Calculated properties

## HfSiO4 [I41/amd], N_O–B_Si center, charge +3, spin 1/2, about C1 symmetry, nucleus: Hf with 8 O at 2.06 to 2.59 Å, 3.37 Å from the atom with the most spin
r²SCAN on HSE06 geometries results
remark: the isotropic part lacks core polarization
isotropic ¹⁷⁷Hf hyperfine coupling a: 12.7 MHz
axial ¹⁷⁷Hf hyperfine coupling b (A∥ = a + 2b): 1.78 MHz

## monoclinic HfO2, Br_O, charge 0, spin 1/2, on the O site with 3 Hf at a mean 2.08 Å, about C1 symmetry, nucleus: Hf with 7 O at 2.05 to 2.24 Å, 3.47 Å from the atom with the most spin
r²SCAN on HSE06 geometries results
remark: hardly checked against measurements for such a metal; the orbital term is left out, and may be large; the isotropic part lacks core polarization
isotropic ¹⁷⁷Hf hyperfine coupling a: 6.11 MHz
axial ¹⁷⁷Hf hyperfine coupling b (A∥ = a + 2b): -0.34 MHz

## ordered Hf0.5Zr0.5O2 [Pc], S_O, polar orthorhombic phase, Hf and Zr in alternate (001) planes, charge +1, spin 1/2, on the O site with 2 Hf and 1 Zr at a mean 2.11 Å, about C1 symmetry, nucleus: Hf with 6 O at 2.03 to 2.25 Å and 1 S at 2.37 Å, 2.37 Å from the atom with the most spin
r²SCAN on HSE06 geometries results
remark: this charge is never the stable one; the isotropic part lacks core polarization
isotropic ¹⁷⁷Hf hyperfine coupling a: -15.3 MHz
axial ¹⁷⁷Hf hyperfine coupling b (A∥ = a + 2b): -0.77 MHz

## wurtzite AlN [P63mc], Zr_Al–Hf_Al center, charge +1, spin 1/2, about C1 symmetry, nucleus: Hf with 4 N at 2.03 to 2.08 Å, part of the defect, 3.05 Å from the atom with the most spin
PBEsol on HSE06 geometries results
remark: hardly checked against measurements for such a metal; the isotropic part lacks core polarization
isotropic ¹⁷⁷Hf hyperfine coupling a: 34.2 MHz
axial ¹⁷⁷Hf hyperfine coupling b (A∥ = a + 2b): 22.3 MHz